Compound & Space group & Case & Theory & Remark & Result \\
\hline
ordered Ga0.5Al0.5Sb & Cm, no. 8 & ε = +3.6% along [100], all other strain components zero & PBE & - & calculated energy gap 0.4 eV \\
Au8S & F-43m, no. 216 & under 6 GPa pressure & LAK & - & calculated energy gap 0.0 eV \\
Mg2Zn3O5 & R3m & -1% uniaxial strain along [0001] & SevenNet-0 (machine-learned potential) & - & V/N 12 Å³ per atom \\
ordered Sn0.125Ge0.875Se & Cm, no. 8 & biaxially strained by +1.6% in the (001) plane & optB86b-vdW & doubtful: the k-points may have missed a band edge, or a crossing of bands & calculated energy gap 1.0 eV \\